{"compound": "GaVO4 (gallium vanadate)", "space_group": "Cmcm, orthorhombic", "system": "uniaxial strain ε = +0.75% along [100]", "method": "DFT (r2SCAN)", "energy relative to the unstrained cell [meV/atom]": 0.398, "uniaxial stress, positive in tension [GPa]": 1.568}
{"compound": "VMo5ZrN7", "space_group": "R3m, rhombohedral", "method": "DFT (PBEsol)", "formation energy [eV per atom]": -0.58}
{"compound": "VAu3", "space_group": "Pm-3m, cubic", "method": "DFT (r2SCAN)", "volume [Å³ per atom]": 17.1}
{"compound": "Zr3HfAl2C2", "space_group": "P-3m1", "method": "DFT (r2SCAN)", "remark": "doubtful: it includes the strain energy of another functional's geometry", "formation energy [eV per atom]": -0.78}